[harmonic transition-state theory on optB88-vdW//rev-vdW-DF2] the reaction Al(CH3)Br* → AlBr* + CH3* on Al/Sc-terminated Al3Sc(111) (remark: the same calculation in rev-vdW-DF2 missed its lab check on barriers): log₁₀ of the forward rate constant kf (s⁻¹) at 200 °C = -0.4, log₁₀ of the forward rate constant kf (s⁻¹) at 300 °C = 1.8, log₁₀ of the forward rate constant kf (s⁻¹) at 400 °C = 3.3, log₁₀(k_−1/s⁻¹), reverse step, per site with θ = 1 for each reacting adsorbate, T = 300 °C = 6.1
[harmonic transition-state theory on r²SCAN+rVV10//rev-vdW-DF2] scission of surface-bound Ir(C2H4)F5 into surface-bound IrF5 and C2H4 on the Al/Ir termination of IrAl(110) (remark: the same calculation in rev-vdW-DF2 missed its lab check on barriers; only an estimate, as no saddle converged): log₁₀ of the forward rate constant kf (s⁻¹) at 200 °C = 10.2, log₁₀ of the forward rate constant kf (s⁻¹) at 300 °C = 10.9, log₁₀ of the forward rate constant kf (s⁻¹) at 400 °C = 11.5, log₁₀(k_−1/s⁻¹), reverse step, per site with θ = 1 for each reacting adsorbate, T = 300 °C = 0.6
[harmonic transition-state theory on RPBE//rev-vdW-DF2] c-[CH(O)CHCHCHCHCH]* + O* → c-[CCH(O)CHCHCHCH]* + OH* on Mo(111): log10 k_fwd (s⁻¹ per site, unit coverages) at 200 °C = -0.1, log10 k_fwd (s⁻¹ per site, unit coverages) at 300 °C = 2.3, log10 k_fwd (s⁻¹ per site, unit coverages) at 400 °C = 3.9, log₁₀(k_−1/s⁻¹), reverse step, per site with θ = 1 for each reacting adsorbate, T = 300 °C = 3.8
[harmonic transition-state theory on RPBE//rev-vdW-DF2] reaction Rh(C2H4)2(Cp)* → Rh(cyclo[CCHCHCHCH])(C2H4)2* + H* on Rh(111) precovered with 5.1 H per nm², A = 1.57 nm² (remark: may be too fast, as any rise to the separated fragments isn't counted; the reactant is unbound in this method, so this means little): log₁₀ of the forward rate constant kf (s⁻¹) at 200 °C = 9.2, log₁₀ of the forward rate constant kf (s⁻¹) at 300 °C = 9.9, log₁₀ of the forward rate constant kf (s⁻¹) at 400 °C = 10.5
[harmonic transition-state theory on RPBE//rev-vdW-DF2] reaction Ru(acac)* + O* → Ru(CH3C(O)CHC(CH2)O)* + OH* on Ru(10-11), acac: acetylacetonate (remark: close to its periodic image, so may depend on the cell's size; the barrier may be too low, as DFT didn't follow the whole path): log10 k_fwd (s⁻¹ per site, unit coverages) at 200 °C = 1.6, log10 k_fwd (s⁻¹ per site, unit coverages) at 300 °C = 3.5, log10 k_fwd (s⁻¹ per site, unit coverages) at 400 °C = 4.9
[harmonic transition-state theory on optB88-vdW//rev-vdW-DF2] the reaction HCO* → CH* + O* on Ni(111) (remark: the same calculation in rev-vdW-DF2 missed its lab check on barriers): log₁₀ of the forward rate constant kf (s⁻¹) at 200 °C = 2.5, log₁₀ of the forward rate constant kf (s⁻¹) at 300 °C = 4.3, log₁₀ of the forward rate constant kf (s⁻¹) at 400 °C = 5.5, log₁₀(k_−1/s⁻¹), reverse step, per site with θ = 1 for each reacting adsorbate, T = 300 °C = 0.4
[harmonic transition-state theory on RPBE//rev-vdW-DF2] CH3CH(a) → CH3C(a) + H(a) on NiSi(111)-Ni/Si: log₁₀ of the forward rate constant kf (s⁻¹) at 200 °C = 2.8, log₁₀ of the forward rate constant kf (s⁻¹) at 300 °C = 4.7, log₁₀ of the forward rate constant kf (s⁻¹) at 400 °C = 6.0, log₁₀(k_−1/s⁻¹), reverse step, per site with θ = 1 for each reacting adsorbate, T = 300 °C = 4.2
[harmonic transition-state theory on r²SCAN+rVV10//rev-vdW-DF2] elementary step *Al(CH3CH(CH2)CH3)3Cl → *Al(CH3CH(CH2)CH3)3 + *Cl over the Al-terminated Al3Ti (110) facet (remark: the same calculation in rev-vdW-DF2 missed its lab check on barriers; only an estimate, as no saddle converged): log₁₀ of the forward rate constant kf (s⁻¹) at 200 °C = 7.1, log₁₀ of the forward rate constant kf (s⁻¹) at 300 °C = 8.2, log₁₀ of the forward rate constant kf (s⁻¹) at 400 °C = 8.9, log₁₀(k_−1/s⁻¹), reverse step, per site with θ = 1 for each reacting adsorbate, T = 300 °C = 9.1
[harmonic transition-state theory on r²SCAN+rVV10//rev-vdW-DF2] reaction Ni(cyclo[C(CHCH3)CHCHCHCH])(EtCp)* → Ni(EtCp)* + cyclo[C(CHCH3)CHCHCHCH]* on Al/Ni-terminated NiAl(110) (remark: the same calculation in rev-vdW-DF2 missed its lab check on barriers; no saddle, as the path falls straight to the products): log₁₀ of the forward rate constant kf (s⁻¹) at 200 °C = 10.3, log₁₀ of the forward rate constant kf (s⁻¹) at 300 °C = 10.8, log₁₀ of the forward rate constant kf (s⁻¹) at 400 °C = 11.2, log₁₀(k_−1/s⁻¹), reverse step, per site with θ = 1 for each reacting adsorbate, T = 300 °C = 0.3
[harmonic transition-state theory on optB88-vdW//rev-vdW-DF2] β-Mo2N(001) surface reaction Mo(NH2)Cl(ad) + H(ad) → Mo(NH2)(ad) + HCl(ad) (Mo/N termination) (remark: the same calculation in rev-vdW-DF2 missed its lab check on barriers; the program warned about an electronic state; the saddle is only one stage's, and another may be higher; DFT didn't follow the whole path): log10 k_fwd (s⁻¹ per site, unit coverages) at 200 °C = -18.1, log10 k_fwd (s⁻¹ per site, unit coverages) at 300 °C = -12.5, log10 k_fwd (s⁻¹ per site, unit coverages) at 400 °C = -8.6
[harmonic transition-state theory on r²SCAN+rVV10//rev-vdW-DF2] the reaction TiNCl* → TiCl* + N* on N/Ti-terminated TiN(100) (remark: the same calculation in rev-vdW-DF2 missed its lab check on barriers): log₁₀ of the forward rate constant kf (s⁻¹) at 200 °C = -26.1, log₁₀ of the forward rate constant kf (s⁻¹) at 300 °C = -19.3, log₁₀ of the forward rate constant kf (s⁻¹) at 400 °C = -14.5, log₁₀(k_−1/s⁻¹), reverse step, per site with θ = 1 for each reacting adsorbate, T = 300 °C = 8.0
[harmonic transition-state theory on rev-vdW-DF2] cyclo[CH2CH2CH2CH2CH2CH]* → cyclo[CH2CH2CH2CH2CHCH]* + H* on Ir(211) (remark: this method missed its lab check on barriers): log₁₀ of the forward rate constant kf (s⁻¹) at 200 °C = 11.4, log₁₀ of the forward rate constant kf (s⁻¹) at 300 °C = 11.7, log₁₀ of the forward rate constant kf (s⁻¹) at 400 °C = 11.9, log₁₀(k_−1/s⁻¹), reverse step, per site with θ = 1 for each reacting adsorbate, T = 300 °C = 4.3
[harmonic transition-state theory on RPBE//rev-vdW-DF2] the reaction TiF4* + Si* → TiF3* + SiF* on Si-terminated C54-TiSi2(111) precovered with 8.8 Si per nm², 1.36 nm² cell (remark: the barrier may be too low, as DFT didn't follow the whole path; DFT didn't follow the whole path): log10 k_fwd (s⁻¹ per site, unit coverages) at 200 °C = 5.7, log10 k_fwd (s⁻¹ per site, unit coverages) at 300 °C = 6.8, log10 k_fwd (s⁻¹ per site, unit coverages) at 400 °C = 7.6, log₁₀(k_−1/s⁻¹), reverse step, per site with θ = 1 for each reacting adsorbate, T = 300 °C = 8.6
[harmonic transition-state theory on optB88-vdW//rev-vdW-DF2] surface reaction cyclo[C(CH2CH3)(SiCl)CHCHCHCH](ads) → cyclo[C(CH2CH3)(Si)CHCHCHCH](ads) + Cl(ads) on IrSi(011) (Si termination, b < a < c setting) (remark: the same calculation in rev-vdW-DF2 missed its lab check on barriers; the saddle has no imaginary mode on a rigid slab): log₁₀ of the forward rate constant kf (s⁻¹) at 200 °C = 10.6, log₁₀ of the forward rate constant kf (s⁻¹) at 300 °C = 11.0, log₁₀ of the forward rate constant kf (s⁻¹) at 400 °C = 11.2, log₁₀(k_−1/s⁻¹), reverse step, per site with θ = 1 for each reacting adsorbate, T = 300 °C = 10.3
[harmonic transition-state theory on RPBE//rev-vdW-DF2] reaction TiI4* + SiH3* → TiI3* + SiH3I* on Si-terminated TiSi(210) (axes b < c < a) (remark: close to its periodic image, so may depend on the cell's size): log10 k_fwd (s⁻¹ per site, unit coverages) at 200 °C = 6.7, log10 k_fwd (s⁻¹ per site, unit coverages) at 300 °C = 7.8, log10 k_fwd (s⁻¹ per site, unit coverages) at 400 °C = 8.5, log₁₀(k_−1/s⁻¹), reverse step, per site with θ = 1 for each reacting adsorbate, T = 300 °C = 5.1
[harmonic transition-state theory on rev-vdW-DF2] the reaction COH* → CO* + H* on Si-terminated PtSi(011) (axes b < a < c) (remark: this method missed its lab check on barriers; the surface itself rearranges): log₁₀ of the forward rate constant kf (s⁻¹) at 200 °C = 8.8, log₁₀ of the forward rate constant kf (s⁻¹) at 300 °C = 9.5, log₁₀ of the forward rate constant kf (s⁻¹) at 400 °C = 10.0, log₁₀(k_−1/s⁻¹), reverse step, per site with θ = 1 for each reacting adsorbate, T = 300 °C = -2.1
[harmonic transition-state theory on optB88-vdW//rev-vdW-DF2] elementary step CCC* → C2* + C* on RhAl(110) with mixed Al/Rh termination (remark: the same calculation in rev-vdW-DF2 missed its lab check on barriers): log₁₀ of the forward rate constant kf (s⁻¹) at 200 °C = -2.6, log₁₀ of the forward rate constant kf (s⁻¹) at 300 °C = 0.2, log₁₀ of the forward rate constant kf (s⁻¹) at 400 °C = 2.1, log₁₀(k_−1/s⁻¹), reverse step, per site with θ = 1 for each reacting adsorbate, T = 300 °C = 0.5
[harmonic transition-state theory on r²SCAN+rVV10//rev-vdW-DF2] surface reaction Al(C2H5)3Cl(ads) + Ta(CH3)3Cl(ads) → Ta(C2H5)(CH3)3Cl(ads) + Al(C2H5)2Cl(ads) on Al-terminated Al3Ta(110) (remark: the same calculation in rev-vdW-DF2 missed its lab check on barriers; the barrier may be too low, as DFT didn't follow the whole path; a much lower path may exist; an earlier saddle may be higher): log10 k_fwd (s⁻¹ per site, unit coverages) at 200 °C = -9.2, log10 k_fwd (s⁻¹ per site, unit coverages) at 300 °C = -5.5, log10 k_fwd (s⁻¹ per site, unit coverages) at 400 °C = -2.9, log₁₀(k_−1/s⁻¹), reverse step, per site with θ = 1 for each reacting adsorbate, T = 300 °C = -1.4
[harmonic transition-state theory on r²SCAN+rVV10//rev-vdW-DF2] CH2CHCCH* dissociation to CHCHCCH* + H* over the hexagonal MoSi2(10-11) surface with Si termination (remark: the same calculation in rev-vdW-DF2 missed its lab check on barriers; a much lower path may exist): log₁₀ of the forward rate constant kf (s⁻¹) at 200 °C = 1.9, log₁₀ of the forward rate constant kf (s⁻¹) at 300 °C = 3.9, log₁₀ of the forward rate constant kf (s⁻¹) at 400 °C = 5.2, log₁₀(k_−1/s⁻¹), reverse step, per site with θ = 1 for each reacting adsorbate, T = 300 °C = 3.3, log10 γ at 300 °C, γ = reaction probability per gas-surface collision = 0.0